Simulation summary

tBuOH adsorbed on α-cristobalite SiO2(101) with 2.4 OSiMe3 and 2.4 OH per nm², adsorbed without dissociation, 0.61/nm² / rev-vdW-DF2//r2SCAN+rVV10 (remark: not checked against measurements; distant slab atoms move, so it may depend on the cell's size; one of several forms of this termination) / adsorption energy (negative if bound): -0.55 eV
Ni(CH2CHCH2)2 adsorbed on the Si-terminated NiSi2(111) surface / rev-vdW-DF2 (remark: this method missed its lab check) / adsorption energy (negative if bound): -2.90 eV / formation energy (against Ni(s), CH4(g) and H2(g)): 4.41 eV
NH2 on 1 ML H-capped Si(110) (one H atop each top Si), adsorbed without dissociation, 0.80/nm² / r2SCAN+rVV10 (remark: not checked against measurements; at best metastable, as a reacted form is lower in r2SCAN+rVV10; a bond of the surface opens) / adsorption energy (negative if bound): -1.39 eV
Ni(acac)2 adsorbed on hydroxylated α-Al2O3(0001), with 15.3 bridging OH per nm², adsorbed without dissociation, 0.73/nm² / RPBE-D3//r2SCAN+rVV10 (remark: not checked against measurements) / adsorption energy (negative if bound): -1.70 eV
SiI2 adsorbed on the Co/Si-terminated CoSi2(110) surface / rev-vdW-DF2 (remark: this method missed its lab check; an adsorbate has partly split) / adsorption energy (negative if bound): -2.68 eV / formation energy (against HI(g), SiH4(g) and H2(g)): -2.76 eV
EtSH adsorbed on fluorinated anatase TiO2(101), with 5.2 terminal F and 5.2 bridging F per nm², adsorbed without dissociation, 0.86/nm² / r2SCAN+rVV10 (remark: not checked against measurements; the gap nearly closes, so it's sensitive to the cell and method) / adsorption energy (negative if bound): -0.36 eV
Hacac/Mo(111), Hacac: acetylacetone (enol) / rev-vdW-DF2 (remark: this method missed its lab check) / adsorption energy (negative if bound): -2.50 eV / formation energy (against CH4(g), H2O(g) and H2(g)): 2.80 eV
H2O2 on β-Si3N4(0001) with surface coverages of 6.0 NH2/nm² and 6.0 NH/nm², adsorbed without dissociation, 0.67/nm² / RPBE-D3//r2SCAN+rVV10 (remark: not checked against measurements) / adsorption energy (negative if bound): -0.65 eV
SiH3(NEt2) adsorbed on Si0.5Ge0.5(100)-(2×1), with one H on each dimer atom, coverage 0.82 per nm², intact / RPBE-D3//r2SCAN+rVV10 (remark: not checked against measurements; one random arrangement of the alloy) / adsorption energy (negative if bound): -0.41 eV
Al(CH3)Cl2 on the (0001) surface of ruthenium / r2SCAN+rVV10//rev-vdW-DF2 (remark: the same calculation in rev-vdW-DF2 missed its lab check; a bond is so stretched that an adsorbate may be little more than its pieces; some starts fell apart, so it may be short-lived) / adsorption energy (negative if bound): -2.81 eV / formation energy (against Al(s), CH4(g), HCl(g) and H2(g)): -4.36 eV
Hf(NMe2)4 adsorbed on amorphous HfO2 with 6.7 OH per nm², adsorbed without dissociation, 0.84/nm² / RPA+rSE@PBEsol//r2SCAN+rVV10 (remark: not checked against measurements; one small patch, and a learned potential made the glass; at best metastable, as a reacted form is lower in r2SCAN+rVV10; a bond of the surface opens) / adsorption energy (negative if bound): -2.27 eV
MeNH2 adsorbed on bare monoclinic ZrO2(-111), adsorbed without dissociation, 0.75/nm² / ωB97M-V//r2SCAN+rVV10 / adsorption energy (negative if bound): -1.53 eV
adsorption structure of Mo(CO)6 on unterminated cubic TaN(100), distorted, adsorbed without dissociation, 0.65/nm² / RPA@PBEsol//r2SCAN+rVV10 (remark: not checked against measurements; the program warned about an electronic state; the thin slab distorts; the surface is metastable, as it has a lower form) / adsorption energy (negative if bound): -2.33 eV
AlCl adsorbed on the Al/Sc-terminated Al3Sc(111) surface / optB88-vdW//rev-vdW-DF2 (remark: the same calculation in rev-vdW-DF2 missed its lab check) / adsorption energy (negative if bound): -1.95 eV / formation energy (against Al(s), HCl(g) and H2(g)): -1.75 eV